Mg2Sc2Ir4B (space group I4/mmm) by DFT-HSE06 → average DOS within approximately ±0.2 eV of the Fermi level 0.164 states/eV per atom
NbMoN (space group P31m, #157) by r2SCAN+rVV10 → average DOS within approximately ±0.2 eV of the Fermi level 0.580 states/eV per atom
SrMgAl3 (space group I-4m2, #119) by AM05+SOC → average DOS within approximately ±0.2 eV of the Fermi level 0.275 states/eV per atom
SrY2P (space group R-3m), on the lattice of CaY2P by N12 → average DOS within approximately ±0.2 eV of the Fermi level 1.004 states/eV per atom, avg. Fermi velocity vF 2.365 10⁵ m/s
HfZr2C2 (space group R-3m, #166) by rVV10 → average DOS within approximately ±0.2 eV of the Fermi level 0.432 states/eV per atom
Cu2SnSiS4 (space group I-42m, #121), at the lattice parameters of Cu2CoSiS4 by DFT-r2SCAN → average DOS within approximately ±0.2 eV of the Fermi level 0.090 states/eV per atom
Li2Hg2PSb (space group R3m, #160), -1% uniaxial strain parallel to [1-100] by DFT-HSE06 → average DOS within approximately ±0.2 eV of the Fermi level 0.033 states/eV per atom, strain energy per atom 0.427 meV/atom, applied uniaxial stress (σ > 0 for tension) -0.625 GPa
Cu5Ge (space group Cmmm, #65) by DFT-PBEsol → average DOS within approximately ±0.2 eV of the Fermi level 0.307 states/eV per atom, Voigt–Reuss–Hill shear modulus 49.90 GPa, Young's modulus (Voigt–Reuss–Hill average) 135.3 GPa, Poisson's ratio (Hill) 0.356, aggregate compressional wave velocity VP 4.952 km s⁻¹, vt (polycrystal) 2.344 km s⁻¹
BaInGa2Ge (space group Imm2, #44) by DFT-r2SCAN → average DOS within approximately ±0.2 eV of the Fermi level 0.260 states/eV per atom, polarization-averaged intraband plasma energy 4.492 eV, directionally averaged resistivity–mean free path product 22.95 10⁻¹⁶ Ω m²
Li3Ru (space group P6_3/mmc, #194) by DFT (LDA) → average DOS within approximately ±0.2 eV of the Fermi level 0.917 states/eV per atom, largest atomic spin magnetic moment 0.000 μB
Nb2S (space group P4/nmm, #129), +1% uniaxial strain parallel to [110] by GFN1-xTB (tight binding) (remark: doubtful: it relaxed to a cell whose proportions differ from the given one's by over 8%) → average DOS within approximately ±0.2 eV of the Fermi level 1.378 states/eV per atom, strain energy per atom 1.065 meV/atom, applied uniaxial stress (σ > 0 for tension) 1.469 GPa
HfSeTe (space group P-3m1, #164) by HSE06+D3(BJ) → average DOS within approximately ±0.2 eV of the Fermi level 0.185 states/eV per atom
Pd5GaP (space group P4/mmm, #123) by DFT-r2SCAN → average DOS within approximately ±0.2 eV of the Fermi level 0.120 states/eV per atom
SrIrFeB2 (space group I-4m2) by DFT (LDA) → average DOS within approximately ±0.2 eV of the Fermi level 0.743 states/eV per atom, spin polarisation of the electronic states near the Fermi level -27.13 %, largest atomic spin magnetic moment 0.335 μB
Pd2CuAl (space group P4/mmm, #123) by DFT-HSE06 → average DOS within approximately ±0.2 eV of the Fermi level 0.170 states/eV per atom, avg. Fermi velocity vF 7.728 10⁵ m/s
BaTaP2 (space group R-3m, #166) by DFT (LDA) → average DOS within approximately ±0.2 eV of the Fermi level 0.557 states/eV per atom, avg. Fermi velocity vF 4.304 10⁵ m/s
AlZr3 (space group P-6m2) by DFT-HSE06 → average DOS within approximately ±0.2 eV of the Fermi level 0.716 states/eV per atom, avg. Fermi velocity vF 3.866 10⁵ m/s
LuNi4Ge (space group F-43m) by LDA (VWN) → average DOS within approximately ±0.2 eV of the Fermi level 0.842 states/eV per atom
PtB (space group Pnma), on the lattice of NiB by TM → average DOS within approximately ±0.2 eV of the Fermi level 0.239 states/eV per atom
ScAgCuSn (space group F-43m, #216) by LDA (VWN) → average DOS within approximately ±0.2 eV of the Fermi level 0.348 states/eV per atom, avg. Fermi velocity vF 7.208 10⁵ m/s
NiAl3 (space group Pmmm, #47) by SG4 → average DOS within approximately ±0.2 eV of the Fermi level 0.416 states/eV per atom, polarization-averaged intraband plasma energy 7.786 eV, directionally averaged resistivity–mean free path product 7.649 10⁻¹⁶ Ω m²
IrAg2CuAl4 (space group P3m1, #156), -0.8% uniaxial strain parallel to [11-20] by DFT-r2SCAN → average DOS within approximately ±0.2 eV of the Fermi level 0.221 states/eV per atom, strain energy per atom 0.406 meV/atom, applied uniaxial stress (σ > 0 for tension) -1.078 GPa
Pb2SiC (space group P3m1, #156) by optPBE-vdW → average DOS within approximately ±0.2 eV of the Fermi level 0.497 states/eV per atom
Nb6RhGa (space group Pm-3, #200) by BLYP → average DOS within approximately ±0.2 eV of the Fermi level 1.222 states/eV per atom
Li3Te (space group Pm-3m, #221) by DFT-HSE06 → average DOS within approximately ±0.2 eV of the Fermi level 0.136 states/eV per atom
LiBa2NS (space group P4/mmm, #123) by DFT (LDA) → average DOS within approximately ±0.2 eV of the Fermi level 0.193 states/eV per atom
Pt2Cd3 (space group P-3m1, #164) by DFT-HSE06 → average DOS within approximately ±0.2 eV of the Fermi level 0.305 states/eV per atom, Voigt–Reuss–Hill shear modulus 27.33 GPa, Young's modulus (Voigt–Reuss–Hill average) 75.56 GPa, stiffness matrix element C11 141.2 GPa, stiffness matrix element C12 98.87 GPa, stiffness matrix element C13 68.61 GPa
In3Ni2 (space group Immm) by DFT (LDA) → average DOS within approximately ±0.2 eV of the Fermi level 0.361 states/eV per atom
Ga2SeTe2 (space group R-3m, #166) by LDA (VWN) → average DOS within approximately ±0.2 eV of the Fermi level 0.417 states/eV per atom
ScZnGa2 (space group R-3m, #166) by MS-PBEl → average DOS within approximately ±0.2 eV of the Fermi level 0.352 states/eV per atom, avg. Fermi velocity vF 5.907 10⁵ m/s
Nb2Pd (space group I4/mcm, #140) by HISS (remark: doubtful: the average over energy may be far from the value at the Fermi level itself, and can even change the other way) → average DOS within approximately ±0.2 eV of the Fermi level 0.800 states/eV per atom
SnSeTe (space group P-3m1), +3% biaxial strain in the (0001) plane, other dimensions held by HISS (remark: doubtful) → average DOS within approximately ±0.2 eV of the Fermi level 0.397 states/eV per atom